Within DFT-PBE, orthorhombic HfGe3O8 (#47) is found to have a directionally averaged hole effective mass (harmonic mean) of 1.702 mₑ.